Computed values

adsorbate-free Mo(110), surface Mo atom (bonded to 10 Mo, and to O of the adsorbate; 0.1 Å above the adsorbate-free surface's top heavy atom; one of 2 alike) beside reacted AlMe2(OiPr) (split into C4H10AlO (on Mo) and CH3 (on Mo)), adsorbed at an areal density of 0.89/nm²; RPBE ΔSCF on r²SCAN+rVV10 geometries (remark: its lab check passed, but had no case like this; other products may be lower); binding energy of the Mo 3d5/2 photoemission line (zero at the Fermi level, calibrated using one measured line): 227.81 eV; Mo 3d5/2 core-level shift with respect to the substrate line: -0.08 eV